Computed values

| compound | system | method | remark | nearest-neighbour Ru_ads–Al_surf distance [angstrom] | nearest-neighbour O_ads–Al_surf distance [angstrom] | nearest-neighbour Cl_ads–Al_surf distance [angstrom] | max. Ru-C bond length (adsorbate) [angstrom] | max. C-O bond length (adsorbate) [angstrom] | max. Ru-Cl bond length (adsorbate) [angstrom] |
|---|---|---|---|---|---|---|---|---|---|
| RuCl2(CO)3 adsorbed on an aluminum-terminated RuAl(100) slab precovered with 3.7 chlorine atoms per nm² | cell cross-section 1.07 nm^2 | rev-vdW-DF2 | the search may have missed a lower arrangement of the layer | 2.71 | 2.18 | 2.32 | 2.02 | 1.18 | 2.53 |